First-principles data

We ran r2SCAN+U shifted to the HSE06 gap on KFe3(CO3)4 (space group C2) and found that its RI (long-wavelength limit) is 1.86, its high-frequency dielectric constant ε∞ is 3.45, its n at 589 nm is 1.87, its long-wavelength refractive-index anisotropy is 0.238, its optical anisotropy Δn (589 nm) is 0.186 and its optical absorption edge at 1 μm⁻¹ (direct transitions only) is 1.12 eV.
When C7H5Br2NO2 (space group P-1) is calculated with r2SCAN+rVV10 shifted to the HSE06 gap, the RI (long-wavelength limit) is 1.90, the high-frequency dielectric constant ε∞ is 3.62, the n at 589 nm is 1.98, the long-wavelength refractive-index anisotropy is 0.574, the optical anisotropy Δn (589 nm) is 0.675 and the Vd is 15.
When Ba3 Lu2 O9 U1 (space group P-3m1) is calculated with r2SCAN shifted to the HSE06 gap, the RI (long-wavelength limit) is 1.99, the high-frequency dielectric constant ε∞ is 3.96, the n at 589 nm is 2.03, the long-wavelength refractive-index anisotropy is 0.009, the optical anisotropy Δn (589 nm) is 0.011 and the Vd is 34.
We ran r2SCAN shifted to the HSE06 gap + SOC on Bi2 F8 Zn1 (space group C2/m) and found that its RI (long-wavelength limit) is 1.66, its high-frequency dielectric constant ε∞ is 2.77, its n at 589 nm is 1.70, its long-wavelength refractive-index anisotropy is 0.027, its optical anisotropy Δn (589 nm) is 0.026 and its Vd is 30.
When Ca1 Fe1 O8 P2 Sr1 (space group P-1) is calculated with r2SCAN+U shifted to the HSE06 gap, the RI (long-wavelength limit) is 1.69, the high-frequency dielectric constant ε∞ is 2.87, the n at 589 nm is 1.71, the long-wavelength refractive-index anisotropy is 0.022, the optical anisotropy Δn (589 nm) is 0.024 and the Vd is 60.
When Fe1 Li3 O4 (space group P2/c) is calculated with r2SCAN+U shifted to the HSE06 gap, the RI (long-wavelength limit) is 2.53, the high-frequency dielectric constant ε∞ is 6.40, the n at 589 nm is 2.85, the long-wavelength refractive-index anisotropy is 0.234, the optical anisotropy Δn (589 nm) is 0.356 and the optical absorption edge at 1 μm⁻¹ (direct transitions only) is 2.84 eV.
We ran r2SCAN shifted to the HSE06 gap on KBaScF6 (space group P-31c) and found that its RI (long-wavelength limit) is 1.43, its high-frequency dielectric constant ε∞ is 2.05, its n at 589 nm is 1.44, its long-wavelength refractive-index anisotropy is 0.013, its optical anisotropy Δn (589 nm) is 0.013 and its Vd is 84.
We ran r2SCAN shifted to the HSE06 gap on In1 Ir1 Mg1 Ti1 (space group F-43m) and found that its RI (long-wavelength limit) is 4.36, its high-frequency dielectric constant ε∞ is 19.0, its n at 589 nm is 6.15, its optical absorption edge at 1 μm⁻¹ (direct transitions only) is 1.68 eV, its theoretical absorption onset relative to the band gap is 0.44 eV and its optical absorption edge at 10 μm⁻¹ (direct transitions only) is 1.83 eV.